Calculated properties

CdLuCsTe3 (space group Cmcm) / r²SCAN+rVV10 with independent particles and r²SCAN+rVV10's gap / independent-particle electronic dielectric constant 6.85 / spread in the absorption edge across light polarizations 0.62 eV
hexagonal Al2CaO4 / r²SCAN with independent particles and G0W0's gap / independent-particle electronic dielectric constant 2.51 / Abbe number (νd) 78.4 / spread in the absorption edge across light polarizations 0.13 eV / α at λ = 230 nm 0.00 per μm